Task: estimate the DFT-PBEsol result for ScNi(110) surface (Pm-3m, #221) (4.4 Å thin film).
Answer: work function Φ 3.28 eV